crystal & symmetry & method & formation energy [eV per atom] & observed \\
\hline
YbYGa$_4$ & P6/mmm & r²SCAN & -0.70 & - \\
chlorine cyanide & Pmmn & r²SCAN & 0.34 & - \\
Li$_3$In$_2$AlSn$_3$ & P3m1 & r²SCAN & -0.27 & - \\
SrCaI$_4$ & P2/m & r2SCAN+rVV10 & -1.89 & - \\
ThZr2S4 & P2/m & r²SCAN & -1.93 & - \\
TiCrAs & P-62m & LDA & -0.68 & - \\
NbBe$_{12}$ & I4/mmm & PBE & -0.15 & formation enthalpy -29.8 kcal/mol (298 K) \\
CoTeI & Pmmn & r2SCAN+rVV10 & -0.14 & - \\